Calculated properties

[PBEsol] ScHf4Zn5 (space group P4/mmm): average DOS within approximately ±0.2 eV of the Fermi level = 0.525 states/eV per atom, Hill shear modulus = 50.80 GPa, Young's modulus E in the Hill approximation = 133.1 GPa, elastic stiffness constant C11 = 149.2 GPa, elastic stiffness constant C12 = 98.88 GPa, elastic stiffness constant C13 = 101.8 GPa
[HSE06] Ba2GeO2Te2 (space group No. 11), neutral vacancy on the germanium sublattice (V_Ge), 28-atom simulation cell: theoretical max. energy gap near EF = 1.143 eV, theoretical energy separation between the highest filled and lowest empty states = 1.143 eV
[PET-MAD-S 1.6 (machine-learned potential)] MgCd5ZnTe7 (space group No. 160), neutral vacancy on the tellurium sublattice (V_Te) (site 7 of 7), 42-atom cell, chemical potentials of the pure elements: ΔEf = 2.86 eV
[r2SCAN] SnGe12Si3 (space group No. 156), neutral vacancy on the germanium sublattice (V_Ge) (site 11 of 12), 64-atom simulation cell: average nearest-neighbor outward relaxation at the defect site = -0.255 angstrom, maximum change in position of a host atom = 0.339 angstrom